Simulation summary

At the rev-vdW-DF2 level, SiI$_2$OCH(CH$_2$N(CH$_3$)$_2$)(CH$_3$) on the Ni/Si-terminated NiSi(010) surface (axis convention b < a < c) (remark: the surface itself rearranges) shows a net atoms-in-molecules (AIM) charge of the adsorbate of -0.37 e, a work function shift on adsorption at 1 adsorbate per 1.73 nm² of -1.01 eV and an ω$_{max}$ of the adsorbate (harmonic) of 3049 cm⁻¹.
At the rev-vdW-DF2 level, SiH3Cl adsorbed on Si-terminated IrSi(011) (axes b < a < c) precovered with 8.9 Cl per nm² (1.57 nm² cell) shows a net atoms-in-molecules (AIM) charge of the adsorbate of 0.00 e, a Δφ on adsorption of 0.19 eV and an ω$_{max}$ of the adsorbate (harmonic) of 2201 cm⁻¹.
At the rev-vdW-DF2 level, CH$_3$CHI adsorbed on the Ru(0001) surface precovered with 5.9 × 10^14 CH$_3$/cm² (slab area 1.02 × 10⁻¹⁴ cm² per cell) (remark: an adsorbed state may be short-lived) shows a net atoms-in-molecules (AIM) charge of the adsorbate of -0.14 e, a Δφ on adsorption of 0.03 eV and an ω$_{max}$ of the adsorbate (harmonic) of 3020 cm⁻¹.
At the rev-vdW-DF2 level, the H adatom on Si-terminated tetragonal WSi$_2$(112) at an initial O coverage of 12.1 nm⁻² (slab area 1.24 × 10⁻¹⁴ cm² per cell) (remark: the surface itself rearranges; the layer rearranges into a higher form than its reference, and a lower one may exist; may include a further rebuilding of the surface) shows a net atoms-in-molecules (AIM) charge of the adsorbate of -0.28 e, a Δφ on adsorption of 0.03 eV and an ω$_{max}$ of the adsorbate (harmonic) of 1754 cm⁻¹.
According to rev-vdW-DF2, atomic H adsorbed on Co/Si-terminated CoSi(100) precovered with 17.9 H per nm² (1.17 nm² cell) has a net atoms-in-molecules (AIM) charge of the adsorbate of -0.29 e, a Δφ on adsorption of -0.03 eV and an ω$_{max}$ of the adsorbate (harmonic) of 1703 cm⁻¹.
At the rev-vdW-DF2 level, NH$_2$NH adsorbed on (111)-oriented rhodium after prior adsorption of 1.3 C₅H₅ groups per nm² (slab area 1.57 × 10⁻¹⁴ cm² per cell) shows a net atoms-in-molecules (AIM) charge of the adsorbate of -0.18 e, a Δφ on adsorption of -0.53 eV and an ω$_{max}$ of the adsorbate (harmonic) of 3366 cm⁻¹.
According to rev-vdW-DF2, adsorbed NH$_2$ on the mixed Ru/Si-terminated (110) surface of CsCl-type RuSi with a precoverage of 10.3 Si atoms per nm² (slab area 0.97 × 10⁻¹⁴ cm² per cell) has a net atoms-in-molecules (AIM) charge of the adsorbate of -0.74 e, a Δφ on adsorption of -0.39 eV and an ω$_{max}$ of the adsorbate (harmonic) of 3509 cm⁻¹.
According to r²SCAN+rVV10, Hf(NEtMe)4 adsorbed on GaN(0001), with OH on three in four of the top Ga atoms and H2O on the rest (undissociated, 0.95 molecules/nm²) (remark: the slab has an unscreened polarization field; the surface is metastable, as it has a lower form) has a net QTAIM charge of the adsorbate of 0.12 e and an adsorption-induced vacuum level shift of -0.13 eV.
At the r²SCAN+rVV10 level, SiMe2(NMe2)2 adsorbed on bare wurtzite ZnO(10-10) (coverage 0.75 per nm², intact) shows a net QTAIM charge of the adsorbate of 0.19 e and an adsorption-induced vacuum level shift of -1.42 eV.
According to rev-vdW-DF2, SiH$_3$CH$_3$ adsorbed on Si-terminated Mo$_3$Si(110) precovered with 5.9 I per nm² (slab area 1.35 × 10⁻¹⁴ cm² per cell) has a net atoms-in-molecules (AIM) charge of the adsorbate of -0.02 e, a Δφ on adsorption of 0.00 eV and an ω$_{max}$ of the adsorbate (harmonic) of 3022 cm⁻¹.
According to rev-vdW-DF2, Hf(NH2)(HF)F3 adsorbed on Hf/N-terminated HfN(100) (remark: some starts fell apart, so it may be short-lived) has a net atoms-in-molecules (AIM) charge of the adsorbate of -0.65 e, a work function shift on adsorption at 1 adsorbate per 1.03 nm² of -0.07 eV and an ω$_{max}$ of the adsorbate (harmonic) of 3428 cm⁻¹.
According to rev-vdW-DF2, CH2OH adsorbed on Mo(110) precovered with 1.1 PhMe per nm² (slab area 1.75 × 10⁻¹⁴ cm² per cell) has a net atoms-in-molecules (AIM) charge of the adsorbate of -0.55 e, a Δφ on adsorption of -0.12 eV and an ω$_{max}$ of the adsorbate (harmonic) of 3406 cm⁻¹.